{"formula": "Sn(O0.979Te0.021)2", "sg": "P4_2/mnm, #136", "case": "randomly substituted solid solution", "xc": "r2SCAN meta-GGA", "mixing energy [meV/atom]": 73.8, "interaction parameter [eV per shared site]": 5.425, "density [g/cm³]": 6.91, "volume above Vegard's law [%]": 0.3}
{"formula": "Pt0.619Ir0.381S2", "sg": "P-3m1, #164", "case": "randomly substituted solid solution", "xc": "r2SCAN+rVV10", "mixing energy [meV/atom]": -5.7, "interaction parameter [eV per shared site]": -0.073, "net spin moment [μB/atom]": 0.00, "density [g/cm³]": 8.16, "volume above Vegard's law [%]": -3.2}
{"formula": "Ta1.5V1.5B2", "sg": "P4/mbm", "case": "random alloy", "xc": "r2SCAN meta-GGA", "mixing energy [meV/atom]": 61.9, "interaction parameter [eV per shared site]": 0.412, "density [g/cm³]": 10.89, "volume above Vegard's law [%]": 1.4}
{"formula": "SnSTe (90% Te)", "sg": "Pnma, #62", "case": "randomly substituted solid solution", "xc": "r2SCAN+rVV10", "mixing energy [meV/atom]": 8.9, "interaction parameter [eV per shared site]": 0.198, "density [g/cm³]": 6.22, "volume above Vegard's law [%]": 0.7}
{"formula": "Pd0.254Rh0.746", "sg": "Fm-3m, #225", "case": "randomly substituted solid solution", "xc": "r2SCAN meta-GGA", "mixing energy [meV/atom]": 60.4, "interaction parameter [eV per shared site]": 0.319, "net spin moment [μB/atom]": 0.00, "density [g/cm³]": 12.3, "volume above Vegard's law [%]": -0.1}
{"formula": "Cu2CdSnTe0.4S3.6", "sg": "I-42m, #121", "case": "randomly substituted solid solution", "xc": "r2SCAN+rVV10", "mixing energy [meV/atom]": 13.4, "interaction parameter [eV per shared site]": 0.297, "density [g/cm³]": 5.02, "volume above Vegard's law [%]": -0.1}
{"formula": "Co0.5Zn0.5TiO3", "sg": "R-3", "case": "random alloy", "xc": "r2SCAN+U", "mixing energy [meV/atom]": 0.7, "interaction parameter [eV per shared site]": 0.014, "net spin moment [μB/atom]": 0.00, "density [g/cm³]": 5.07, "volume above Vegard's law [%]": 0.0}
{"formula": "Ge0.929Si0.071O2", "sg": "P4_2/mnm, #136", "case": "randomly substituted solid solution", "xc": "r2SCAN meta-GGA", "mixing energy [meV/atom]": 5.7, "interaction parameter [eV per shared site]": 0.258, "density [g/cm³]": 6.11, "volume above Vegard's law [%]": 0.0}